Relaxed structures from a DFT study of Si on C's site near the interface of nitrided SiO2 on the polar faces of 4H-SiC

They can include metastable forms and reference structures, such as a clean host or a free molecule. Learned potentials proposed many of the starting structures, and made any amorphous part.

A periodic cell (C82H3N13O62Si123), relaxed in r2SCAN:
283
Lattice="11.0972 0 0 -0.4268 11.089 0 -0.4669 -0.38 26.8402" pbc="T T T"
C 7.997 0.713 0.536
C 2.037 2.068 0.714
C 6.351 6.522 0.742
C 3.3 7.292 0.678
C 0.222 7.956 0.67
C 10.142 2.948 0.79
N 5.019 1.388 0.914
C 1.23 5.066 0.855
N 8.389 8.796 0.874
N 5.42 9.575 0.855
N 2.465 10.26 0.934
N 10.557 10.98 0.889
N 7.108 3.618 0.963
N 4.207 4.294 0.963
N 9.265 5.832 0.993
Si 7.118 10.018 1.24
Si 9.742 1.144 1.297
Si 6.695 1.912 1.341
Si 5.041 7.861 1.265
Si 2.009 8.559 1.314
Si 10.061 9.298 1.28
Si 4.154 10.768 1.349
Si 1.591 0.333 1.353
Si 3.771 2.598 1.351
Si 0.777 3.341 1.417
Si 8.791 4.145 1.419
Si 5.856 4.786 1.426
Si 2.959 5.523 1.416
Si 8.062 7.085 1.386
Si -0.143 6.259 1.451
C 1.594 0.387 3.241
C 9.7 1.144 3.203
C 6.726 1.867 3.232
C 3.73 2.602 3.248
C 5.01 7.783 3.184
C 2.01 8.506 3.214
C 10.142 9.248 3.196
C 7.146 10.039 3.173
C 4.16 10.743 3.237
C 0.761 3.345 3.284
C 8.847 4.099 3.287
C 5.872 4.838 3.292
C 2.899 5.573 3.284
C -0.103 6.298 3.303
C 7.996 7.067 3.263
Si 6.716 8.308 3.844
Si 3.727 9.016 3.848
Si 8.855 10.497 3.832
Si 6.294 0.151 3.864
Si 3.305 0.88 3.878
Si 0.316 1.615 3.872
Si 8.424 2.364 3.876
Si 5.444 3.1 3.886
Si 2.47 3.839 3.9
Si 10.563 4.573 3.909
Si 7.573 5.339 3.908
Si 4.6 6.073 3.892
Si 1.607 6.796 3.893
Si 9.706 7.549 3.889
Si 0.739 9.747 3.858
C 8.857 10.491 5.741
C 6.297 0.15 5.767
C 3.311 0.885 5.772
C 0.319 1.62 5.765
C 8.432 2.364 5.771
C 5.454 3.106 5.774
C 2.467 3.847 5.784
C 10.566 4.584 5.789
C 7.577 5.337 5.789
C 4.599 6.075 5.781
C 1.606 6.802 5.784
C 9.707 7.549 5.778
C 6.714 8.294 5.756
C 3.731 9.015 5.758
C 0.746 9.747 5.758
Si 1.602 0.382 6.38
Si 9.709 1.123 6.378
Si 6.728 1.872 6.401
Si 3.75 2.614 6.392
Si 0.753 3.35 6.39
Si 8.852 4.097 6.393
Si 5.872 4.836 6.405
Si 2.895 5.576 6.399
Si -0.109 6.318 6.396
Si 7.999 7.061 6.402
Si 5.014 7.796 6.401
Si 2.027 8.524 6.402
Si 10.138 9.269 6.394
Si 7.149 10.011 6.389
Si 4.162 10.742 6.394
C 1.608 0.381 8.263
C 9.711 1.12 8.257
C 6.729 1.876 8.293
C 3.76 2.621 8.269
C 0.754 3.357 8.269
C 8.849 4.104 8.269
C 5.871 4.835 8.296
C 2.898 5.579 8.281
C -0.112 6.327 8.278
C 8.004 7.058 8.296
C 5.015 7.791 8.297
C 2.028 8.525 8.303
C 10.143 9.272 8.292
C 7.151 10.009 8.284
C 4.164 10.741 8.293
Si -0.098 -0.09 8.914
Si 8.01 0.643 8.921
Si 5.02 1.382 8.922
Si 2.058 2.105 8.856
Si 10.115 2.853 8.854
Si 7.154 3.607 8.925
Si 4.167 4.345 8.931
Si 1.184 5.113 8.878
Si 9.29 5.82 8.923
Si 6.298 6.56 8.928
Si 3.31 7.296 8.938
Si 0.318 8.039 8.94
Si 8.434 8.785 8.924
Si 5.447 9.51 8.928
Si 2.455 10.248 8.929
C 2.072 2.106 10.705
C 10.11 2.851 10.706
C 1.186 5.13 10.742
C -0.086 -0.08 10.814
C 8.014 0.648 10.821
C 5.016 1.382 10.821
C 7.162 3.613 10.823
C 4.168 4.355 10.841
C 9.298 5.818 10.83
C 6.303 6.558 10.824
C 8.439 8.791 10.816
C 5.444 9.499 10.829
C 2.452 10.241 10.846
C 3.301 7.294 10.858
C 0.314 8.039 10.868
Si 0.756 3.355 11.139
Si 1.621 0.436 11.437
Si 9.737 1.157 11.432
Si 6.726 1.887 11.435
Si 3.727 2.626 11.439
Si 8.892 4.077 11.436
Si 8.016 7.063 11.435
Si 7.15 10.013 11.446
Si 4.17 10.738 11.442
Si 5.887 4.838 11.468
Si 2.862 5.563 11.481
Si -0.098 6.296 11.49
Si 5.019 7.765 11.47
Si 2.017 8.519 11.46
Si 10.136 9.3 11.464
C 0.759 3.353 12.864
C 1.65 0.466 13.338
C 9.759 1.18 13.338
C 6.708 1.893 13.306
C 3.719 2.646 13.345
C 8.021 7.071 13.303
N 2.026 8.508 13.333
C 7.142 10.018 13.334
C 4.151 10.707 13.336
C 8.929 4.064 13.36
C 5.922 4.846 13.381
C 2.837 5.555 13.428
C -0.099 6.297 13.447
C 4.986 7.729 13.38
C 10.143 9.319 13.359
Si 6.283 0.164 13.942
Si 0.404 1.843 13.885
Si 8.437 2.364 13.937
Si 2.236 3.76 13.882
Si -0.34 4.399 13.909
Si 7.676 5.339 13.918
Si 3.732 8.981 13.928
Si 3.358 0.917 13.954
Si 5.449 3.142 13.985
Si 9.69 7.615 14.001
Si 6.719 8.275 13.964
Si 0.723 9.863 14.048
Si 8.841 10.562 13.959
Si 4.573 5.974 14.056
Si 1.573 6.763 14.118
C 0.783 3.304 15.186
H 6.695 8.264 15.443
O 7.922 5.423 15.538
O 3.59 8.802 15.525
O 3.673 0.99 15.572
O 8.408 2.181 15.576
O 8.553 10.722 15.592
N 6.318 0.407 15.682
N 5.398 3.108 15.745
O 4.542 5.666 15.691
N 9.454 7.768 15.709
N 1.593 6.905 15.863
Si 7.936 0.743 16.209
Si 5.076 1.466 16.273
H 0.778 3.267 16.274
Si 0.799 10.294 16.269
Si 8.972 6.281 16.427
Si 2.241 8.503 16.426
O 10.373 5.435 16.638
Si 4.983 4.478 16.74
Si 10.283 8.8 16.888
Si 0.584 6.291 17.175
O 7.924 0.832 17.79
O 3.862 3.868 17.794
O 6.059 5.158 17.752
O 8.223 6.665 17.774
O -0.05 7.646 17.806
O 4.905 1.486 17.887
O 2.813 8.153 17.905
O 9.392 9.423 18.144
Si 6.858 6.317 18.548
O 1.142 5.625 18.577
Si 3.93 2.517 18.713
O 5.981 7.673 18.707
O 0.243 0.414 18.83
O 2.47 1.839 18.871
Si 7.6 0.418 19.311
O 2.095 10.27 19.326
Si 2.548 8.721 19.391
O 6.056 10.323 19.369
Si 9.883 10.355 19.365
Si 1.713 0.571 19.503
Si 5.578 8.812 19.789
O 8.995 -0.049 19.948
O 7.405 5.788 19.965
Si 0.673 6.319 20.012
O 7.292 1.789 20.108
O 10.132 6.163 20.125
O 1.455 7.761 20.119
O 3.997 8.738 20.108
O 4.512 2.75 20.196
O -0.479 9.714 20.696
Si 8.784 5.507 20.771
O 8.876 3.879 20.907
O 1.452 0.746 21.109
O 6.306 8.41 21.168
Si 7.828 2.715 21.34
O 1.181 5.583 21.38
Si 5.048 2.595 21.71
O 6.449 3.398 21.879
Si 0.191 10.65 21.865
O 5.396 1.064 22.143
O 8.568 6.161 22.226
O 7.658 10.358 22.215
O 8.53 1.817 22.496
Si 6.628 9.174 22.54
O 3.905 3.098 22.721
O 10.547 0.17 22.783
O 1.223 9.884 22.852
Si 8.973 0.345 23.008
Si 1.278 5.763 22.979
O 5.315 9.805 23.231
O 2.338 6.904 23.419
Si 5.274 0.228 23.523
Si 7.724 6.586 23.513
O 7.295 8.13 23.533
O 1.796 4.37 23.59
O 6.408 5.655 23.666
O -0.111 6.139 23.708
O 3.718 0.196 23.888
Si 3.159 3.646 24.031
Si 2.033 10.334 24.185
O 8.647 0.032 24.585
O 4.588 7.286 24.653
O 6.148 0.865 24.757
O 4.201 4.646 24.76
Si 5.294 5.831 24.811
O 8.634 6.499 24.827
Si 2.992 7.495 24.766
O 2.575 9.027 24.943
O 2.648 2.513 25.066
Si 10.138 6.047 25.082
O 1.513 0.109 25.163
O -0.053 2.139 25.205
O 8.269 2.387 25.346
Si 7.605 0.88 25.502
O 10.021 4.463 25.452
Si 1.424 1.641 25.683
Si 9.744 2.911 25.811
O 2.546 6.672 26.105
O -0.273 7.148 26.101
O 6.121 5.853 26.194
H 0.81 4.689 26.605

A periodic cell (C82H3N13O62Si123, charge +2), relaxed in r2SCAN:
283
Lattice="11.0972 0 0 -0.4268 11.089 0 -0.4669 -0.38 26.8402" pbc="T T T"
C 7.991 0.704 0.544
C 2.022 2.068 0.72
C 3.279 7.296 0.722
C 0.197 7.968 0.726
C 10.126 2.944 0.799
C 6.344 6.52 0.768
N 5.008 1.384 0.92
C 1.213 5.068 0.863
N 8.379 8.795 0.892
N 5.409 9.573 0.865
N 2.451 10.258 0.948
N 10.544 10.979 0.903
N 7.097 3.614 0.973
N 4.196 4.292 0.975
N 9.255 5.835 1.011
Si 7.106 10.015 1.246
Si 9.73 1.142 1.304
Si 6.684 1.908 1.341
Si 5.03 7.86 1.274
Si 1.992 8.562 1.345
Si 10.045 9.303 1.312
Si 1.578 0.332 1.356
Si 3.76 2.594 1.352
Si 0.761 3.34 1.42
Si 8.778 4.143 1.425
Si 5.845 4.782 1.435
Si 2.945 5.519 1.426
Si 8.054 7.086 1.402
Si 4.143 10.765 1.352
Si -0.155 6.259 1.476
C 1.584 0.384 3.248
C 9.69 1.14 3.213
C 6.717 1.861 3.239
C 5.002 7.778 3.194
C 1.996 8.506 3.238
C 10.128 9.251 3.222
C 7.135 10.036 3.182
C 4.15 10.739 3.244
C 3.72 2.594 3.254
C 0.75 3.338 3.29
C 8.838 4.094 3.296
C 5.864 4.831 3.303
C 2.888 5.565 3.294
C -0.113 6.29 3.325
C 7.989 7.064 3.277
Si 6.709 8.305 3.843
Si 3.72 9.013 3.848
Si 8.841 10.497 3.838
Si 6.284 0.146 3.866
Si 3.295 0.872 3.877
Si 0.307 1.608 3.874
Si 8.415 2.359 3.876
Si 5.434 3.093 3.886
Si 2.46 3.829 3.897
Si 10.554 4.563 3.913
Si 7.567 5.335 3.908
Si 4.592 6.067 3.889
Si 1.599 6.79 3.896
Si 9.698 7.545 3.897
Si 0.728 9.749 3.866
C 8.846 10.489 5.749
C 6.288 0.143 5.779
C 3.304 0.872 5.778
C 0.315 1.605 5.775
C 8.426 2.355 5.777
C 5.446 3.098 5.782
C 2.46 3.83 5.784
C 10.563 4.567 5.796
C 7.577 5.33 5.794
C 4.596 6.067 5.782
C 1.601 6.792 5.787
C 9.703 7.541 5.788
C 6.714 8.29 5.754
C 3.729 9.008 5.759
C 0.739 9.743 5.766
Si 1.6 0.371 6.383
Si 9.703 1.116 6.377
Si 6.721 1.867 6.395
Si 3.741 2.597 6.383
Si 0.75 3.331 6.383
Si 8.848 4.086 6.387
Si 5.874 4.831 6.392
Si 2.889 5.56 6.381
Si -0.112 6.303 6.385
Si 7.994 7.058 6.395
Si 5.018 7.79 6.381
Si 2.024 8.518 6.382
Si 10.128 9.265 6.382
Si 7.143 10.003 6.385
Si 4.154 10.73 6.392
C 1.614 0.363 8.289
C 9.709 1.112 8.274
C 6.727 1.874 8.298
C 3.752 2.597 8.271
C 0.755 3.327 8.276
C 8.85 4.09 8.272
C 5.882 4.832 8.289
C 2.896 5.551 8.267
C -0.113 6.303 8.271
C 8 7.056 8.3
C 5.026 7.787 8.274
C 2.027 8.51 8.28
C 10.136 9.268 8.279
C 7.149 9.999 8.292
C 4.158 10.726 8.309
Si -0.095 -0.107 8.899
Si 7.999 0.634 8.902
Si 5.022 1.369 8.91
Si 2.056 2.086 8.871
Si 10.119 2.847 8.853
Si 7.157 3.606 8.92
Si 4.186 4.32 8.883
Si 1.177 5.074 8.853
Si 9.278 5.811 8.898
Si 6.293 6.56 8.92
Si 3.323 7.282 8.867
Si 0.312 8.028 8.887
Si 8.439 8.78 8.921
Si 5.445 9.499 8.92
Si 2.455 10.21 8.936
C 10.114 2.843 10.728
C 1.179 5.071 10.738
C 3.341 7.25 10.738
C -0.079 -0.096 10.821
C 7.992 0.64 10.811
C 5.028 1.37 10.812
C 2.075 2.072 10.765
C 7.174 3.623 10.846
C 4.212 4.31 10.778
C 9.273 5.81 10.804
C 6.296 6.574 10.845
C 0.291 8.018 10.779
C 8.454 8.795 10.835
C 5.444 9.497 10.838
C 2.459 10.158 10.913
Si 0.746 3.314 11.201
Si 2.919 5.526 11.305
Si 1.641 0.36 11.425
Si 9.703 1.131 11.352
Si 6.73 1.898 11.432
Si 3.767 2.611 11.411
Si 8.904 4.093 11.444
Si -0.125 6.294 11.384
Si 8.015 7.07 11.435
Si 7.15 10.004 11.442
Si 4.18 10.739 11.445
Si 5.892 4.853 11.458
Si 4.985 7.781 11.455
Si 2.005 8.335 11.454
Si 10.172 9.277 11.461
C 0.747 3.286 13.021
C 2.89 5.534 13.159
C 9.707 1.141 13.281
C 6.753 1.956 13.312
C 3.771 2.687 13.326
C -0.066 6.355 13.29
C 8.023 7.109 13.316
C 7.15 10.03 13.339
C 4.201 10.841 13.323
C 8.996 4.123 13.405
C 5.918 4.912 13.444
C 4.866 7.83 13.433
C 10.254 9.322 13.403
C 1.664 0.454 13.474
Si 0.319 1.638 13.519
Si 1.707 6.955 13.518
Si 2.361 3.844 13.743
Si 6.326 0.228 13.94
Si 8.471 2.419 13.936
Si -0.226 4.594 13.906
Si 4.49 6.042 13.909
Si 3.401 1.001 13.976
Si 5.482 3.185 14.003
Si 7.706 5.388 13.954
Si 9.748 7.605 13.953
Si 6.686 8.31 13.979
Si 3.629 9.242 14.03
Si 8.86 10.522 13.955
Si 0.896 9.826 14.172
C 1.355 4.282 15.24
N 2.071 7.178 15.224
H 6.695 8.283 15.46
O 3.669 1.06 15.601
O 8.489 2.195 15.563
O 7.962 5.463 15.567
O 8.609 10.746 15.578
N 6.357 0.457 15.678
N 9.65 7.677 15.679
O 3.655 9.298 15.673
N 5.409 3.141 15.769
O 3.998 5.486 15.79
H 1.094 3.481 15.941
N 0.803 9.487 15.91
Si 2.199 5.677 16.054
Si 7.984 0.767 16.204
Si 2.287 8.595 16.222
Si 5.102 1.48 16.297
Si 8.991 6.299 16.499
Si -0.487 8.648 16.747
Si 4.925 4.434 16.8
O 10.232 5.323 16.966
O 5.989 5.337 17.596
Si 0.543 5.921 17.605
O 8.139 6.873 17.717
O 0.207 7.512 17.686
O 2.662 8.185 17.736
O 7.95 0.871 17.776
O 4.935 1.504 17.905
O 3.865 3.855 17.894
O 9.847 9.494 17.883
Si 6.796 6.445 18.499
O 5.873 7.756 18.664
O 2.471 1.827 18.844
Si 3.942 2.471 18.782
O 0.145 0.59 18.872
O 0.905 5.375 19.063
O 1.896 10.256 19.076
Si 7.591 0.357 19.269
Si 2.415 8.734 19.259
Si 9.954 10.344 19.256
O 5.91 10.41 19.285
Si 1.655 0.598 19.474
Si 5.454 8.906 19.733
O 8.466 10.636 19.726
O 7.34 5.848 19.888
O 3.859 8.817 19.962
O 7.44 1.706 20.13
O 1.403 7.76 20.076
O 4.505 2.703 20.252
Si 0.534 6.384 20.291
O 9.992 6.39 20.259
O -0.43 9.728 20.607
O 8.846 3.934 20.806
Si 8.676 5.559 20.779
O 1.525 0.689 21.093
O 6.17 8.523 21.117
Si 7.87 2.733 21.322
O 1.058 5.688 21.615
Si 5.056 2.627 21.777
O 6.475 3.41 21.827
Si 0.196 10.627 21.837
O 5.406 1.108 22.213
O 7.571 10.471 22.152
O 8.439 6.076 22.268
O 8.596 1.893 22.504
Si 6.579 9.248 22.492
O 10.511 0.148 22.692
O 3.921 3.191 22.765
O 1.188 9.864 22.862
Si 8.951 0.381 22.985
Si 1.229 5.817 23.196
O 5.28 9.823 23.255
O 7.309 8.187 23.418
Si 7.643 6.626 23.533
O 2.324 6.948 23.528
Si 5.24 0.241 23.571
O 1.763 4.401 23.723
O 6.301 5.737 23.679
O -0.178 6.205 23.844
O 3.671 0.222 23.867
Si 3.149 3.679 24.097
Si 1.992 10.359 24.192
O 8.624 0.037 24.55
O 6.115 0.851 24.811
O 4.16 4.691 24.845
O 4.568 7.346 24.806
Si 5.25 5.873 24.881
O 8.534 6.56 24.861
Si 2.974 7.561 24.861
O 2.56 9.094 24.994
O 1.453 0.137 25.142
O 2.662 2.499 25.086
O -0.06 2.2 25.208
Si 10.02 6.081 25.175
O 8.249 2.371 25.355
Si 7.594 0.865 25.511
O 9.915 4.487 25.485
Si 1.403 1.662 25.688
Si 9.712 2.921 25.822
O 6.133 5.841 26.226
O 2.468 6.721 26.159
O -0.357 7.175 26.169
H 0.785 4.7 26.612

A periodic cell (C82H3N13O62Si123, charge +1, net moment 1 μB), relaxed in r2SCAN:
283
Lattice="11.0972 0 0 -0.4268 11.089 0 -0.4669 -0.38 26.8402" pbc="T T T"
C 7.998 0.711 0.532
C 2.038 2.066 0.714
C 6.351 6.522 0.74
C 3.3 7.29 0.679
C 0.223 7.955 0.671
C 10.143 2.946 0.79
N 5.019 1.386 0.913
C 1.231 5.064 0.856
N 8.389 8.795 0.873
N 5.419 9.574 0.853
N 2.465 10.258 0.933
N 10.558 10.979 0.888
N 7.109 3.616 0.961
N 4.207 4.292 0.962
N 9.266 5.831 0.993
Si 7.118 10.016 1.236
Si 9.742 1.143 1.295
Si 6.695 1.911 1.337
Si 3.771 2.597 1.349
Si 5.041 7.86 1.263
Si 2.009 8.558 1.313
Si 10.061 9.296 1.278
Si 4.154 10.766 1.346
Si 1.59 0.331 1.351
Si 0.777 3.34 1.417
Si 8.791 4.143 1.416
Si 5.856 4.785 1.422
Si 2.959 5.521 1.415
Si 8.063 7.084 1.383
Si -0.142 6.257 1.451
C 1.593 0.386 3.242
C 9.699 1.142 3.203
C 6.726 1.866 3.23
C 3.729 2.601 3.248
C 5.009 7.782 3.184
C 2.009 8.505 3.215
C 10.141 9.248 3.196
C 7.145 10.038 3.171
C 4.158 10.743 3.237
C 0.76 3.344 3.285
C 8.847 4.098 3.286
C 5.871 4.838 3.29
C 2.898 5.572 3.284
C -0.104 6.297 3.304
C 7.995 7.066 3.263
Si 6.715 8.307 3.84
Si 3.726 9.015 3.845
Si 8.854 10.496 3.828
Si 6.293 0.15 3.86
Si 3.303 0.879 3.875
Si 0.315 1.614 3.87
Si 8.423 2.363 3.873
Si 5.443 3.099 3.882
Si 2.469 3.838 3.898
Si 10.562 4.572 3.906
Si 7.572 5.338 3.904
Si 4.599 6.073 3.888
Si 1.607 6.796 3.89
Si 9.705 7.548 3.886
Si 0.738 9.746 3.856
C 8.854 10.491 5.741
C 6.294 0.149 5.767
C 3.308 0.885 5.773
C 0.317 1.619 5.766
C 8.429 2.363 5.77
C 5.451 3.105 5.774
C 2.465 3.846 5.785
C 10.564 4.583 5.789
C 7.574 5.336 5.789
C 4.597 6.075 5.78
C 1.604 6.802 5.785
C 9.705 7.548 5.777
C 6.712 8.293 5.756
C 3.728 9.015 5.759
C 0.744 9.747 5.759
Si 1.599 0.382 6.376
Si 9.706 1.123 6.372
Si 6.725 1.872 6.396
Si 3.748 2.613 6.388
Si 0.751 3.35 6.386
Si 8.85 4.097 6.388
Si 5.87 4.835 6.4
Si 2.893 5.576 6.394
Si -0.112 6.318 6.391
Si 7.996 7.061 6.396
Si 5.012 7.795 6.396
Si 2.025 8.524 6.396
Si 10.135 9.268 6.389
Si 7.147 10.01 6.383
Si 4.16 10.741 6.389
C 1.604 0.382 8.264
C 9.707 1.12 8.257
C 6.726 1.876 8.293
C 3.756 2.621 8.271
C 0.752 3.357 8.272
C 8.846 4.104 8.268
C 5.867 4.835 8.296
C 2.895 5.58 8.283
C -0.115 6.327 8.278
C 8.001 7.058 8.296
C 5.012 7.791 8.298
C 2.025 8.526 8.305
C 10.139 9.272 8.293
C 7.148 10.008 8.285
C 4.16 10.742 8.295
Si 10.111 2.853 8.848
Si -0.102 -0.09 8.907
Si 8.006 0.643 8.914
Si 5.017 1.382 8.917
Si 2.054 2.106 8.852
Si 7.15 3.607 8.918
Si 4.163 4.345 8.926
Si 1.181 5.114 8.872
Si 9.286 5.82 8.917
Si 6.295 6.559 8.922
Si 3.307 7.296 8.931
Si 0.314 8.038 8.931
Si 8.429 8.784 8.917
Si 5.443 9.511 8.923
Si 2.452 10.249 8.922
C 2.067 2.108 10.709
C 10.106 2.851 10.705
C 1.181 5.134 10.742
C -0.091 -0.081 10.816
C 8.008 0.648 10.82
C 5.01 1.382 10.823
C 7.157 3.612 10.821
C 4.162 4.355 10.844
C 9.294 5.819 10.831
C 6.3 6.557 10.823
C 8.433 8.79 10.816
C 5.439 9.5 10.831
C 3.298 7.295 10.861
C 0.311 8.04 10.871
C 2.447 10.245 10.851
Si 0.75 3.359 11.131
Si 1.613 0.441 11.426
Si 9.728 1.158 11.421
Si 6.721 1.888 11.429
Si 3.723 2.626 11.437
Si 8.886 4.077 11.427
Si 8.011 7.062 11.43
Si 2.016 8.52 11.441
Si 10.128 9.298 11.45
Si 7.146 10.014 11.44
Si 4.167 10.739 11.438
Si 5.882 4.837 11.461
Si 2.857 5.564 11.476
Si -0.103 6.296 11.483
Si 5.019 7.765 11.462
C 0.755 3.365 12.859
C 9.751 1.181 13.333
C 6.702 1.892 13.303
C 8.015 7.069 13.304
C 7.14 10.018 13.335
C 4.146 10.708 13.342
C 1.641 0.478 13.35
C 3.712 2.645 13.351
C 8.924 4.063 13.355
C 5.915 4.843 13.379
C 2.831 5.559 13.432
C 4.984 7.725 13.375
N 2.017 8.524 13.352
C 10.139 9.316 13.362
C -0.106 6.3 13.46
Si 6.282 0.166 13.938
Si 0.383 1.862 13.862
Si 8.427 2.366 13.932
Si 2.23 3.761 13.884
Si -0.352 4.399 13.905
Si 7.667 5.333 13.909
Si 3.747 8.981 13.925
Si 3.359 0.92 13.959
Si 5.444 3.14 13.984
Si 9.677 7.61 13.998
Si 6.714 8.275 13.962
Si 0.738 9.86 13.955
Si 8.833 10.567 13.955
Si 4.572 5.97 14.055
Si 1.566 6.756 14.119
C 0.77 3.3 15.184
H 6.689 8.264 15.442
O 7.907 5.402 15.533
O 3.644 8.774 15.533
O 3.644 0.961 15.592
O 8.403 2.179 15.572
O 8.569 10.727 15.598
N 6.312 0.402 15.679
N 5.381 3.099 15.744
O 4.532 5.663 15.693
N 9.43 7.756 15.717
N 1.595 6.899 15.883
Si 7.93 0.745 16.209
Si 0.805 10.021 16.228
Si 5.067 1.457 16.275
H 0.76 3.263 16.273
Si 8.95 6.25 16.424
Si 2.384 8.374 16.485
O 10.365 5.431 16.637
Si 4.975 4.471 16.743
Si 10.158 8.747 16.956
Si 0.56 6.283 17.2
O 7.918 0.832 17.786
O 3.853 3.858 17.792
O 6.05 5.159 17.753
O 8.215 6.655 17.769
O -0.079 7.643 17.828
O 4.914 1.478 17.887
O 2.913 8.056 17.963
O 9.304 9.408 18.184
O 1.135 5.627 18.588
Si 6.851 6.311 18.558
O 0.311 0.291 18.71
Si 3.929 2.505 18.711
O 5.989 7.676 18.717
O 2.475 1.795 18.815
Si 7.621 0.447 19.323
O 2.147 10.228 19.258
Si 2.602 8.684 19.43
O 6.117 10.316 19.402
Si 9.885 10.356 19.367
Si 1.746 0.517 19.456
Si 5.622 8.81 19.82
O 9.06 0.064 19.933
O 7.411 5.784 19.966
Si 0.676 6.309 20.041
O 7.281 1.815 20.101
O 10.136 6.168 20.134
O 1.475 7.75 20.128
O 4.482 2.738 20.198
O 4.038 8.748 20.156
O -0.486 9.708 20.689
Si 8.784 5.516 20.788
O 8.874 3.89 20.925
O 1.448 0.716 21.043
O 6.356 8.386 21.185
Si 7.813 2.733 21.347
O 1.185 5.568 21.394
Si 5.034 2.601 21.714
O 6.43 3.417 21.867
Si 0.189 10.652 21.856
O 5.4 1.075 22.141
O 8.568 6.19 22.229
O 7.701 10.35 22.182
O 8.506 1.821 22.495
Si 6.666 9.178 22.548
O 3.886 3.099 22.717
O 10.556 0.21 22.757
O 1.226 9.895 22.837
Si 8.978 0.355 22.998
Si 1.276 5.757 22.998
O 5.345 9.819 23.21
O 2.338 6.9 23.419
Si 5.283 0.231 23.519
Si 7.728 6.599 23.529
O 1.789 4.365 23.612
O 7.322 8.15 23.563
O 6.407 5.674 23.66
O -0.117 6.141 23.709
O 3.725 0.186 23.872
Si 3.158 3.645 24.041
Si 2.035 10.335 24.181
O 8.644 0.029 24.567
O 4.587 7.292 24.653
O 6.15 0.867 24.755
O 4.207 4.648 24.753
Si 5.294 5.838 24.809
O 8.633 6.487 24.84
Si 2.991 7.494 24.768
O 2.568 9.025 24.935
O 2.658 2.505 25.071
Si 10.14 6.043 25.09
O 1.516 0.11 25.154
O -0.049 2.135 25.203
O 8.277 2.381 25.341
Si 7.609 0.877 25.498
O 10.029 4.458 25.452
Si 1.427 1.639 25.684
Si 9.749 2.907 25.811
O 2.546 6.671 26.105
O -0.269 7.147 26.102
O 6.122 5.856 26.192
H 0.811 4.687 26.607
